Compound	Symmetry	Functional	Result
Ba<sub>4</sub>Sb<sub>2</sub>O	P4/nmm, #129	HSE	calculated VBM–CBM gap 1.12 eV
Ni<sub>2</sub>VPb	I4/mmm, #139	r²SCAN	bulk modulus K 86 GPa